DFT results

Task: estimate the r²SCAN result for Cu5Ag4 in P3m1.
Answer: lattice constant a 2.751 Å and lattice constant c 19.54 Å

Q: What does MS0 give for the neutral point defect V_Ra in SrRaBr4 in R-3m (24-atom supercell)?
A: The calculated widest gap near the Fermi level is 4.908 eV and the calculated gap between filled and empty levels is 0.000 eV.